C6H4Cl2N2O2 in P2_1/c was studied in r²SCAN+rVV10, where its N 2p electron count per atom (filled states) equals 2.9, its VBM-referenced center of mass of the occupied N 2p partial DOS equals -6.76 eV, its Cl 3p electron count per atom (filled states) equals 5.0 and its VBM-referenced center of mass of the occupied Cl 3p partial DOS equals -3.62 eV.
KYP4O12 in C2/c was studied in r²SCAN, where its K 3p electron count per atom (filled states) equals 6.0, its VBM-referenced center of mass of the occupied K 3p partial DOS equals -11.09 eV, its Y 4d electron count per atom (filled states) equals 1.1, its VBM-referenced center of mass of the occupied Y 4d partial DOS equals -3.64 eV, its P 3p electron count per atom (filled states) equals 1.1 and its VBM-referenced center of mass of the occupied P 3p partial DOS equals -5.77 eV.
Y2CuGa2Ge in P-6m2 was studied in r²SCAN, where its Y 4d electron count per atom (filled states) equals 2.0, its mean energy of the filled yttrium 4d states measured from the Fermi level equals -2.20 eV, its Cu 3d electron count per atom (filled states) equals 9.7, its mean energy of the filled copper 3d states measured from the Fermi level equals -3.35 eV, its Ga 4s electron count per atom (filled states) equals 0.9 and its mean energy of the filled gallium 4s states measured from the Fermi level equals -7.34 eV.
K5Tl(CO3)Se3 in P-1 was studied in r²SCAN, where its C 2p electron count per atom (filled states) equals 1.4, its VBM-referenced center of mass of the occupied C 2p partial DOS equals -6.28 eV, its O 2p electron count per atom (filled states) equals 4.9, its VBM-referenced center of mass of the occupied O 2p partial DOS equals -3.41 eV, its Se 4p electron count per atom (filled states) equals 4.9 and its VBM-referenced center of mass of the occupied Se 4p partial DOS equals -0.90 eV.
Within r²SCAN, Sc2Fe2CP2 in C2/m is found to have a P 3p electron count per atom (filled states) of 3.7 and a mean energy of the filled phosphorus 3p states measured from the Fermi level of -4.95 eV.
PdPt9Sb2 in P4/mmm was studied in r²SCAN, where its Sb 5p electron count per atom (filled states) equals 3.0 and its mean energy of the filled antimony 5p states measured from the Fermi level equals -5.78 eV.
Within r²SCAN+rVV10, Rb2Pt3Te4 in Fmmm is found to have a Te 5p electron count per atom (filled states) of 4.4 and a VBM-referenced center of mass of the occupied Te 5p partial DOS of -3.25 eV.
Ba2ZnSi3 in Fmmm was studied in r²SCAN, where its Ba 5p electron count per atom (filled states) equals 6.0, its mean energy of the filled barium 5p states measured from the Fermi level equals -13.82 eV, its Zn 3d electron count per atom (filled states) equals 10, its mean energy of the filled zinc 3d states measured from the Fermi level equals -7.84 eV, its Si 3p electron count per atom (filled states) equals 3.6 and its mean energy of the filled silicon 3p states measured from the Fermi level equals -3.03 eV.